DFT results

Compound & Symmetry & System & Functional & Remark & Result \\
\hline
Hf₂ZrCrN₄ & #47 & - & HSE06 hybrid DFT & - & longitudinal sound velocity v_l (polycrystalline) 6.817 km/s; shear sound speed (polycrystalline) 4.088 km/s; Debye temperature (elastic) 602.3 K \\
W₃MoGe₄Si₄ & #99 & neutral molybdenum-site vacancy, supercell size: 48 atoms, reference: pure elements & HSE06 hybrid DFT & doubtful: it includes the strain energy of another functional's geometry & E_f 4.1 eV \\
InGa₅P₄As₂ & #8 & - & AM05 & - & calculated largest gap near E_F 0.959 eV; calculated electronic gap between occupied and empty levels 0.959 eV \\
AlB₂AsPSb & #8 & - & DFT-LDA & doubtful: it includes the strain energy of another functional's geometry & formation energy from the elements 0.1 eV/atom \\
TiSn₂S₂TeSe₃ & #8 & - & rev-vdW-DF2 & doubtful & enthalpy of mixing ΔH_mix from the C2/m end members TiSn₂S₂Se₄ and TiSn₂S₂Te₄ -4.084 meV/atom \\
ZrNi₈Zn₃ & #156 & - & r2SCAN meta-GGA & - & DOS within ~0.4 eV of E_F 0.953 states/eV per atom \\
KLaHfZrO₆ & #8 & - & DFT (PBEsol) & - & formation energy from the elements -3.2 eV/atom \\
GdOCl & #129 & selenium substitutional on chlorine, 1 out of 8 & PET-OMat-S (machine-learned potential) & - & energy of substitution 2.7 eV \\
Cr₄SnSe₈ & #216 & neutral tin-on-chromium antisite, 26-atom supercell & DFT (PBEsol) & - & average nearest-neighbor outward relaxation at the defect site 0.203 Å; maximum host-atom displacement 0.259 Å \\
PoSe₃ (001) & #229 & 17.6 Å thin film & HSE06 hybrid DFT & - & calculated electronic band gap 0.0 eV \\
Fe4Ge & - & (110) film, about 9 Å thick & r2SCAN meta-GGA & - & DOS within ~0.2 eV of E_F 0.774 states/eV per atom; spin polarization near the Fermi level -59.69 %; largest atomic spin magnetic moment 2.992 μB \\
K₂PbSn₂Se₄ (010) & #12 & 6.2 Å thin film & HSE06 hybrid DFT & - & nearest-neighbor distance averaged over all atoms 2.751 Å; separation of the film's two opposite outermost atomic planes 4.170 Å; minimum nearest-neighbour distance 2.463 Å \\